According to r2SCAN, a random solid solution of BaZr0.476Ti0.524O3 (space group Pm-3m) has an average volume per atom of 13.8 Å³ per atom.
At the r2SCAN level, GdCoC (space group P42/mmc) shows an average volume per atom of 15.7 Å³ per atom.